PBEsol predicts that an ordered alloy with ruthenium at a site fraction x = 1/16 on the molybdenum sublattice of Mo [Im3̄m, No. 229] (neutral Mo₁₅Ru supercell, space group Pm-3m) has an average lattice constant a (per host unit cell) of 3.123 Å.